Calculated properties

NbSnYb<sub>2</sub>O<sub>6</sub> (space group C2/m); r2SCAN; g(E<sub>F</sub>) 1.06 per eV per atom
ordered ZrVGe<sub>0.5</sub>Si<sub>0.5</sub> (space group P4mm); r2SCAN; g(E<sub>F</sub>) 0.43 per eV per atom
MgLaCa (space group I4mm); r2SCAN; g(E<sub>F</sub>) 1.07 per eV per atom
ZnAu<sub>3</sub>Mn<sub>2</sub> (space group Cmmm); r2SCAN; g(E<sub>F</sub>) 0.32 per eV per atom
ordered BaMg<sub>0.5</sub>Zn<sub>1.5</sub>In<sub>2</sub> (space group P-4m2); r2SCAN; g(E<sub>F</sub>) 0.41 per eV per atom
Ag3Bi (space group P63/mmc); r2SCAN; g(E<sub>F</sub>) 0.27 per eV per atom
Ni<sub>2</sub>Ag<sub>2</sub>O<sub>5</sub> (space group Fmmm); r2SCAN+U; g(E<sub>F</sub>) 0.34 per eV per atom
Ga<sub>2</sub>AuTi<sub>5</sub> (space group I4/mcm); r2SCAN; g(E<sub>F</sub>) 0.63 per eV per atom
Ga<sub>2</sub>Zn<sub>2</sub>Ca (space group I4/mmm); r2SCAN; g(E<sub>F</sub>) 0.31 per eV per atom
Ru<sub>7</sub>La<sub>2</sub>B<sub>8</sub> (space group P4<sub>2</sub>/m); r2SCAN; g(E<sub>F</sub>) 0.11 per eV per atom
Pt5Cu2Sn (space group Pbam); r2SCAN; g(E<sub>F</sub>) 0.62 per eV per atom
Ir<sub>2</sub>RhV (space group Amm2); r2SCAN; g(E<sub>F</sub>) 0.41 per eV per atom
AgCuY<sub>3</sub> (space group Cmcm); r2SCAN; g(E<sub>F</sub>) 0.57 per eV per atom
Al<sub>12</sub>Pt<sub>7</sub>Sc<sub>2</sub> (space group P-6); r2SCAN; g(E<sub>F</sub>) 0.33 per eV per atom
AuTaHf<sub>2</sub> (space group P4/mmm); r2SCAN; g(E<sub>F</sub>) 0.81 per eV per atom
Cr2Ni3B6 (space group Amm2); r2SCAN; g(E<sub>F</sub>) 0.47 per eV per atom
C<sub>16</sub>H<sub>6</sub>CuN<sub>8</sub> (space group P-1); r2SCAN+rVV10; g(E<sub>F</sub>) 0.086 per eV per atom
Mn<sub>5</sub>CrV<sub>4</sub> (space group P4/mmm); r2SCAN; g(E<sub>F</sub>) 0.55 per eV per atom
RuFe<sub>3</sub>Hf<sub>2</sub> (space group P6<sub>3</sub>/mmc); r2SCAN; g(E<sub>F</sub>) 0.52 per eV per atom
GaAu<sub>3</sub>Ba (space group P4/nmm); r2SCAN; g(E<sub>F</sub>) 0.23 per eV per atom
Ru<sub>2</sub>NbZrSi<sub>2</sub> (space group Pm); r2SCAN; g(E<sub>F</sub>) 0.54 per eV per atom
CaZrPt2Ga2 (space group P-3m1); r2SCAN; g(E<sub>F</sub>) 0.54 per eV per atom
Co<sub>2</sub>Zr<sub>8</sub>Hf (space group P-1); r2SCAN; g(E<sub>F</sub>) 0.93 per eV per atom
SrIrGaAl3 (space group Pmma); r2SCAN; g(E<sub>F</sub>) 0.27 per eV per atom
La4Ru2Ag (space group Cc); r2SCAN; g(E<sub>F</sub>) 0.60 per eV per atom
Nb4Fe2In5 (space group P2/m); r2SCAN; g(E<sub>F</sub>) 0.37 per eV per atom
Ag<sub>2</sub>Cu<sub>2</sub>Pd<sub>5</sub> (space group P-1); r2SCAN; g(E<sub>F</sub>) 0.60 per eV per atom
Zr<sub>6</sub>ON<sub>5</sub> (space group C2/m); r2SCAN; g(E<sub>F</sub>) 0.37 per eV per atom
RhTaCa (space group P4/nmm); r2SCAN; g(E<sub>F</sub>) 0.56 per eV per atom
Y<sub>5</sub>CSe<sub>4</sub> (space group I4/m); r2SCAN; g(E<sub>F</sub>) 0.43 per eV per atom
Bi<sub>8</sub>PdBa<sub>4</sub> (space group Pmm2); r2SCAN+rVV10; g(E<sub>F</sub>) 0.39 per eV per atom
InZnAu<sub>4</sub>Sc<sub>2</sub> (space group R-3m); r2SCAN; g(E<sub>F</sub>) 0.44 per eV per atom